Calculated properties

a-InGaZnO (In:Ga:Zn = 3:1:1), H atom (neighbours In at 1.90 Å (which has 5 O), In at 2.00 Å (5 O); nearest O at 2.51 and 2.57 Å) at interstitial H (charge -1; as H on metal; nearest metals In at 1.9 Å, In at 2.0 Å, Zn at 2.7 Å, Ga at 2.9 Å and In at 3.4 Å)
functional: HSE06 on r2SCAN geometries
remark: such values missed their lab check, which had only other elements; a learned potential made the glass; usually not the lowest form at this charge
nuclear quadrupole coupling constant C_Q of ²H: 0.038 MHz
quadrupolar asymmetry parameter ηQ: 0.64

amorphous GaZnO_x (Ga/Zn = 1/1), H atom (neighbours Zn at 1.59 Å (which has 3 O), Zn at 1.79 Å (4 O); nearest O at 2.40 and 2.75 Å) at interstitial H (charge -1; as H on metal; nearest metals Zn at 1.6 Å, Zn at 1.8 Å, Ga at 3.1 Å, Ga at 3.1 Å and Zn at 3.3 Å)
functional: HSE06 on r2SCAN geometries
remark: such values missed their lab check, which had only other elements; a learned potential made the glass; usually not the lowest form at this charge
nuclear quadrupole coupling constant C_Q of ²H: 0.063 MHz
quadrupolar asymmetry parameter ηQ: 0.50

a-InGaZnO (In:Ga:Zn = 1:1:4), H atom (neighbours Ga at 1.64 Å (which has 3 O), Zn at 1.83 Å (3 O); nearest O at 2.80 and 2.80 Å) at an O vacancy holding one H (charge +1; as H on metal; the missing O was bonded to 1 In, 1 Ga and 2 Zn; nearest metals Ga at 1.8 Å, Zn at 2.0 Å, In at 2.5 Å, Zn at 2.6 Å and Ga at 3.2 Å)
functional: LAK on r2SCAN geometries
remark: such values missed their lab check, which had only other elements; a learned potential made the glass
nuclear quadrupole coupling constant C_Q of ²H: 0.063 MHz
quadrupolar asymmetry parameter ηQ: 0.41

a-InGaZnO (In:Ga:Zn = 2:1:2), H atom (neighbours Ga at 1.63 Å (which has 3 O), Zn at 1.78 Å (3 O), In at 2.37 Å (4 O); nearest O at 2.69 and 2.90 Å) at an O vacancy holding two H (charge 0; as two H on metals; the missing O was bonded to 1 In, 1 Ga and 1 Zn; nearest metals Ga at 1.7 Å, Zn at 2.1 Å, In at 2.2 Å, Zn at 3.4 Å and Ga at 3.5 Å)
functional: HSE06 on r2SCAN geometries
remark: such values missed their lab check, which had only other elements; a learned potential made the glass
nuclear quadrupole coupling constant C_Q of ²H: 0.063 MHz
quadrupolar asymmetry parameter ηQ: 0.50

amorphous GaZnO_x (Ga/Zn = 2/1), H atom (of a hydroxyl; nearest O at 1.053 and 1.44 Å; its O has Ga at 1.85 Å (which has 4 O), Ga at 1.87 Å (4 O)) at interstitial H (charge +1; as a hydroxyl; nearest metals Ga at 2.2 Å, Ga at 2.4 Å, Ga at 2.6 Å, Ga at 3.1 Å and Zn at 3.3 Å)
functional: LAK on r2SCAN geometries
remark: such values missed their lab check, which had only other elements; a learned potential made the glass
nuclear quadrupole coupling constant C_Q of ²H: 0.102 MHz
quadrupolar asymmetry parameter ηQ: 0.21

amorphous In-Ga-Zn oxide (In:Ga:Zn = 5:1:3), H atom (neighbours In at 1.96 Å (which has 5 O), In at 1.96 Å (5 O); nearest O at 2.57 and 2.61 Å) at interstitial H (charge -1; as H on metal; nearest metals In at 2.0 Å, In at 2.0 Å, Zn at 2.6 Å, Zn at 3.0 Å and Ga at 3.2 Å)
functional: HSE06 on r2SCAN geometries
remark: such values missed their lab check, which had only other elements; a learned potential made the glass; usually not the lowest form at this charge
nuclear quadrupole coupling constant C_Q of ²H: 0.050 MHz
quadrupolar asymmetry parameter ηQ: 0.27

amorphous InGaZnO4 generated with a cooling rate of 270 K/ps, H atom (neighbours Zn at 1.68 Å (which has 3 O), In at 2.10 Å (5 O); nearest O at 2.57 and 2.72 Å; H at 1.61 Å) at two interstitial H from a split H2 (charge 0; as one H on metal and a hydroxyl; the metals nearest to either H are Zn at 1.7 Å, In at 2.1 Å, Zn at 2.5 Å, Zn at 2.5 Å and In at 2.7 Å)
functional: r²SCAN
remark: such values missed their lab check, which had only other elements; a learned potential made the glass
nuclear quadrupole coupling constant C_Q of ²H: 0.049 MHz
quadrupolar asymmetry parameter ηQ: 0.40

a-InGaZnO (In:Ga:Zn = 2:3:1), H atom (of a hydroxyl; nearest O at 1.008 and 1.54 Å; its O has Ga at 2.03 Å (which has 6 O), Zn at 2.12 Å (5 O), In at 2.20 Å (6 O)) at interstitial H (charge -1; as a hydroxyl; nearest metals Zn at 2.3 Å, Zn at 2.4 Å, In at 2.6 Å, Ga at 2.6 Å and Ga at 2.7 Å)
functional: LAK on r2SCAN geometries
remark: such values missed their lab check, which had only other elements; a learned potential made the glass; metals trap two of the electrons, and in HSE06 such forms are almost never as stable as charge +1; includes a lasting rearrangement of the glass
nuclear quadrupole coupling constant C_Q of ²H: 0.165 MHz
quadrupolar asymmetry parameter ηQ: 0.07

a-InGaZnO (In:Ga:Zn = 1:3:2), H atom (neighbours In at 1.84 Å (which has 4 O), In at 2.29 Å (5 O); nearest O at 2.47 and 2.47 Å) at interstitial H (charge -1; as H on metal; nearest metals In at 1.8 Å, In at 2.3 Å, Ga at 2.4 Å, Ga at 2.7 Å and Ga at 3.1 Å)
functional: HSE06 on r2SCAN geometries
remark: such values missed their lab check, which had only other elements; a learned potential made the glass; usually not the lowest form at this charge; includes a lasting rearrangement of the glass
nuclear quadrupole coupling constant C_Q of ²H: 0.049 MHz
quadrupolar asymmetry parameter ηQ: 0.20

a-InGaZnO (In:Ga:Zn = 1:4:1), H atom (of a hydroxyl; nearest O at 0.970 and 2.38 Å; its O has Ga at 1.87 Å (which has 4 O), In at 2.37 Å (6 O)) at interstitial H (charge -1; as a hydroxyl; nearest metals Ga at 2.4 Å, In at 2.7 Å, Ga at 3.0 Å, Ga at 3.3 Å and Ga at 3.4 Å)
functional: LAK on r2SCAN geometries
remark: such values missed their lab check, which had only other elements; a learned potential made the glass; metals trap two of the electrons, and in HSE06 such forms are almost never as stable as charge +1; includes a lasting rearrangement of the glass
nuclear quadrupole coupling constant C_Q of ²H: 0.287 MHz
quadrupolar asymmetry parameter ηQ: 0.07

amorphous InZnO_x (In/Zn = 1/3), H atom (of a hydroxyl; nearest O at 0.978 and 1.75 Å; its O has Zn at 1.99 Å (which has 4 O), In at 2.22 Å (4 O), Zn at 2.42 Å (5 O)) at interstitial H (charge -1; as a hydroxyl; nearest metals Zn at 2.5 Å, In at 2.5 Å, Zn at 2.6 Å, In at 2.7 Å and Zn at 2.7 Å)
functional: r²SCAN
remark: such values missed their lab check, which had only other elements; a learned potential made the glass; it may ionize in a larger cell; metals trap two of the electrons, and in HSE06 such forms are almost never as stable as charge +1
nuclear quadrupole coupling constant C_Q of ²H: 0.247 MHz
quadrupolar asymmetry parameter ηQ: 0.03

amorphous In-Ga-Zn oxide (In:Ga:Zn = 4:1:1), H atom (neighbours In at 1.75 Å (which has 4 O), In at 2.19 Å (3 O); nearest O at 2.45 and 2.54 Å) at an O vacancy holding one H (charge -1; as H on metal; the missing O was bonded to 4 In; nearest metals In at 1.6 Å, In at 2.0 Å, In at 2.3 Å, In at 2.7 Å and In at 3.8 Å)
functional: HSE06 on r2SCAN geometries
remark: such values missed their lab check, which had only other elements; a learned potential made the glass; it may ionize in a larger cell; metals trap two of the electrons, and in HSE06 such forms are almost never as stable as charge +1
nuclear quadrupole coupling constant C_Q of ²H: 0.064 MHz
quadrupolar asymmetry parameter ηQ: 0.18

amorphous InGaO_x (In/Ga = 2/1), H atom (neighbours In at 1.93 Å (which has 5 O), In at 1.94 Å (4 O); nearest O at 2.42 and 2.58 Å) at interstitial H (charge -1; as H on metal; nearest metals In at 1.9 Å, In at 1.9 Å, Ga at 2.3 Å, In at 3.2 Å and Ga at 3.3 Å)
functional: LAK on r2SCAN geometries
remark: such values missed their lab check, which had only other elements; a learned potential made the glass; usually not the lowest form at this charge
nuclear quadrupole coupling constant C_Q of ²H: 0.058 MHz
quadrupolar asymmetry parameter ηQ: 0.29

amorphous InGaO_x (In/Ga = 1/5), H atom (of a hydroxyl; nearest O at 1.013 and 1.61 Å; its O has Ga at 1.88 Å (which has 3 O), Ga at 1.90 Å (4 O)) at an O vacancy holding two H (charge +2; as one H on metal and a hydroxyl; the missing O was bonded to 1 In and 2 Ga; nearest metals Ga at 1.8 Å, Ga at 1.9 Å, In at 2.5 Å, Ga at 3.2 Å and Ga at 3.6 Å)
functional: HSE06 on r2SCAN geometries
remark: such values missed their lab check, which had only other elements; a learned potential made the glass
nuclear quadrupole coupling constant C_Q of ²H: 0.166 MHz
quadrupolar asymmetry parameter ηQ: 0.16

amorphous In-Zn oxide (In:Zn = 5:1), H atom (neighbours In at 1.86 Å (which has 4 O), In at 2.04 Å (5 O); nearest O at 2.61 and 2.65 Å) at an O vacancy holding two H (charge +2; as one H on metal and a hydroxyl; the missing O was bonded to 3 In; nearest metals In at 2.0 Å, In at 2.1 Å, In at 2.3 Å, Zn at 3.4 Å and In at 3.6 Å)
functional: HSE06 on r2SCAN geometries
remark: such values missed their lab check, which had only other elements; a learned potential made the glass
nuclear quadrupole coupling constant C_Q of ²H: 0.063 MHz
quadrupolar asymmetry parameter ηQ: 0.11

a-InGaZnO (In:Ga:Zn = 2:1:1), H atom (neighbours Zn at 1.80 Å (which has 4 O), In at 1.98 Å (5 O), Zn at 2.07 Å (4 O), Zn at 2.17 Å (3 O); nearest O at 2.40 and 2.47 Å) at an O vacancy holding one H (charge -1; as H on metal; the missing O was bonded to 1 Ga and 2 Zn; nearest metals Zn at 1.6 Å, Ga at 1.6 Å, Zn at 2.6 Å, Zn at 2.7 Å and Zn at 3.4 Å)
functional: r²SCAN
remark: such values missed their lab check, which had only other elements; a learned potential made the glass; it may ionize in a larger cell; metals trap two of the electrons, and in HSE06 such forms are almost never as stable as charge +1
nuclear quadrupole coupling constant C_Q of ²H: -0.025 MHz
quadrupolar asymmetry parameter ηQ: 0.13

amorphous InGaO_x (In/Ga = 3/1), H atom (of a hydroxyl; nearest O at 0.979 and 2.14 Å; its O has In at 2.19 Å (which has 6 O), In at 2.24 Å (6 O), In at 2.48 Å (6 O)) at interstitial H (charge +1; as a hydroxyl; nearest metals In at 2.5 Å, In at 2.7 Å, In at 2.9 Å, In at 3.0 Å and In at 3.1 Å)
functional: HSE06 on r2SCAN geometries
remark: such values missed their lab check, which had only other elements; a learned potential made the glass
nuclear quadrupole coupling constant C_Q of ²H: 0.259 MHz
quadrupolar asymmetry parameter ηQ: 0.04

amorphous In-Ga-Zn oxide (In:Ga:Zn = 5:1:6), H atom (neighbours In at 1.77 Å (which has 4 O); nearest O at 2.61 and 2.74 Å) at an O vacancy holding two H (charge 0; as two H on metals; the missing O was bonded to 1 In and 2 Zn; nearest metals Zn at 1.9 Å, In at 2.1 Å, Zn at 2.1 Å, Zn at 2.8 Å and Zn at 3.0 Å)
functional: LAK on r2SCAN geometries
remark: such values missed their lab check, which had only other elements; a learned potential made the glass; includes a lasting rearrangement of the glass
nuclear quadrupole coupling constant C_Q of ²H: 0.053 MHz
quadrupolar asymmetry parameter ηQ: 0.03

amorphous GaZnO_x (Ga/Zn = 1/5), H atom (of a hydroxyl; nearest O at 1.002 and 1.68 Å; its O has Zn at 2.01 Å (which has 4 O), Zn at 2.05 Å (4 O), Zn at 2.16 Å (4 O)) at interstitial H (charge +1; as a hydroxyl; nearest metals Zn at 2.3 Å, Zn at 2.3 Å, Zn at 2.4 Å, Zn at 2.6 Å and Zn at 2.9 Å)
functional: LAK on r2SCAN geometries
remark: such values missed their lab check, which had only other elements; a learned potential made the glass
nuclear quadrupole coupling constant C_Q of ²H: 0.185 MHz
quadrupolar asymmetry parameter ηQ: 0.01

amorphous GaZnO_x (Ga/Zn = 5/1), H atom (neighbours Zn at 1.61 Å (which has 3 O), Ga at 1.75 Å (4 O); nearest O at 2.35 and 2.41 Å) at interstitial H (charge -1; as H on metal; nearest metals Zn at 1.6 Å, Ga at 1.7 Å, Ga at 3.0 Å, Ga at 3.1 Å and Ga at 3.6 Å)
functional: HSE06 on r2SCAN geometries
remark: such values missed their lab check, which had only other elements; a learned potential made the glass; usually not the lowest form at this charge
nuclear quadrupole coupling constant C_Q of ²H: 0.067 MHz
quadrupolar asymmetry parameter ηQ: 0.44

a-InGaZnO (In:Ga:Zn = 1:2:1), H atom (of a hydroxyl; nearest O at 0.970 and 2.20 Å; its O has Ga at 1.93 Å (which has 5 O), Ga at 1.93 Å (4 O)) at interstitial H (charge +1; as a hydroxyl; nearest metals Ga at 2.5 Å, Ga at 2.5 Å, Zn at 2.9 Å, In at 3.0 Å and In at 4.0 Å)
functional: LAK on r2SCAN geometries
remark: such values missed their lab check, which had only other elements; a learned potential made the glass; includes a lasting rearrangement of the glass
nuclear quadrupole coupling constant C_Q of ²H: 0.283 MHz
quadrupolar asymmetry parameter ηQ: 0.09

a-InGaZnO (In:Ga:Zn = 3:1:2), H atom (neighbours In at 1.90 Å (which has 5 O), In at 1.95 Å (5 O); nearest O at 2.47 and 2.50 Å) at interstitial H (charge -1; as H on metal; nearest metals In at 1.9 Å, In at 2.0 Å, Zn at 2.3 Å, Zn at 2.8 Å and In at 3.2 Å)
functional: HSE06 on r2SCAN geometries
remark: such values missed their lab check, which had only other elements; a learned potential made the glass; usually not the lowest form at this charge; the sign means little, as η is near 1
nuclear quadrupole coupling constant C_Q of ²H: -0.036 MHz
quadrupolar asymmetry parameter ηQ: 0.90

amorphous In2O3, H atom (of a hydroxyl; nearest O at 0.989 and 1.73 Å; its O has In at 2.15 Å (which has 5 O), In at 2.17 Å (5 O), In at 2.52 Å (6 O)) at an O vacancy holding two H (charge +2; as one H on metal and a hydroxyl; the missing O was bonded to 4 In; nearest metals In at 2.0 Å, In at 2.3 Å, In at 2.4 Å, In at 2.9 Å and In at 4.0 Å)
functional: LAK on r2SCAN geometries
remark: such values missed their lab check, which had only other elements; a learned potential made the glass
nuclear quadrupole coupling constant C_Q of ²H: 0.219 MHz
quadrupolar asymmetry parameter ηQ: 0.09

amorphous InZnO_x (In/Zn = 1/1), H atom (neighbours Zn at 1.66 Å (which has 3 O), In at 2.03 Å (5 O), In at 2.44 Å (5 O); nearest O at 2.71 and 2.76 Å) at an O vacancy holding two H (charge +2; as one H on metal and a hydroxyl; the missing O was bonded to 3 In and 1 Zn; nearest metals Zn at 1.8 Å, In at 2.2 Å, In at 2.3 Å, In at 2.8 Å and In at 3.0 Å)
functional: LAK on r2SCAN geometries
remark: such values missed their lab check, which had only other elements; a learned potential made the glass; the sign means little, as η is near 1
nuclear quadrupole coupling constant C_Q of ²H: 0.042 MHz
quadrupolar asymmetry parameter ηQ: 0.89